Calculated properties

Formula	Symmetry	System	expt.	Functional	Result
Zr8NbPb3C6	P63/mcm	-	-	r2SCAN	density ρ 8.47 g/cm^3; energy above the convex hull of competing phases 10 meV per atom; cohesive energy per atom 6.73 eV atom⁻¹; density of states at the Fermi level 0.29 per eV per atom
MgSe	I4/mcm	-	MgSe (halite type, Fm-3m): density = 4.27 g/cm³; MgSe (phase not stated): cohesive energy = 662 kJ/mol (heats of formation)	r2SCAN	density ρ 3.11 g/cm^3; energy above the convex hull of competing phases 108 meV per atom; cohesive energy per atom 3.48 eV atom⁻¹
La21Mn8Sn7C12	Fm-3m	-	-	r2SCAN	density ρ 6.24 g/cm^3; energy above the convex hull of competing phases -29 meV per atom; cohesive energy per atom 5.17 eV atom⁻¹; density of states at the Fermi level 0.70 per eV per atom
AuSn2SiAs3	P1	-	-	r2SCAN+rVV10	density ρ 7.06 g/cm^3; energy above the convex hull of competing phases 47 meV per atom; cohesive energy per atom 3.61 eV atom⁻¹; density of states at the Fermi level 0.20 per eV per atom
CuCoO(AsO4)	C2/m	-	-	r2SCAN+U+rVV10	density ρ 4.75 g/cm^3; energy above the convex hull of competing phases 95 meV per atom
Co2Pd	P-3m1	-	-	r2SCAN	density ρ 10.08 g/cm^3; energy above the convex hull of competing phases 107 meV per atom; cohesive energy per atom 4.42 eV atom⁻¹; density of states at the Fermi level 0.79 per eV per atom
Ga2B3	C2/m	-	-	r2SCAN	density ρ 4.52 g/cm^3; energy above the convex hull of competing phases 81 meV per atom; cohesive energy per atom 4.77 eV atom⁻¹; density of states at the Fermi level 0.15 per eV per atom
Bi2RuO7	P1	-	-	r2SCAN+rVV10	density ρ 7.77 g/cm^3; energy above the convex hull of competing phases 34 meV per atom; cohesive energy per atom 4.25 eV atom⁻¹; density of states at the Fermi level 0.03 per eV per atom
SrMoAs2	I-42d	no spin	-	r2SCAN+rVV10	density ρ 5.44 g/cm^3; cohesive energy per atom 3.84 eV atom⁻¹; density of states at the Fermi level 1.165 per eV per atom
Gd2InGe2	P4/mbm	-	-	r2SCAN	density ρ 8.18 g/cm^3; cohesive energy per atom 4.42 eV atom⁻¹; density of states at the Fermi level 0.50 per eV per atom
Ba2Fe3O7	P-421m	-	-	r2SCAN	density ρ 4.74 g/cm^3; energy above the convex hull of competing phases 66 meV per atom; cohesive energy per atom 5.31 eV atom⁻¹
Tl2Sb2TeSeS2	P-1	-	-	vdW-DF-cx	density ρ 6.63 g/cm^3; energy above the convex hull of competing phases 47 meV per atom